Within vdW-DF3-opt1, a boron-for-carbon substitution in La2Ru2CGe2 (space group C2/m) (1/4 substitution) (remark: doubtful: it includes the strain energy of another functional's geometry) is found to have a substitution energy of -0.09 eV.
Within r²SCAN, a lutetium-for-zirconium substitution in K2PbZrTe4 (space group P2/m) (1/4 substitution) (remark: doubtful) is found to have a substitution energy of -0.76 eV.
A copper-for-palladium substitution in LaPdAl11 (space group C2/m) (1/4 substitution) was studied in r²SCAN, where its substitution energy equals 1.60 eV.
Within GGA-PBEsol, a ruthenium-for-iridium substitution in L12 VIr3 (1/24 substitution) is found to have a substitution energy of 0.36 eV.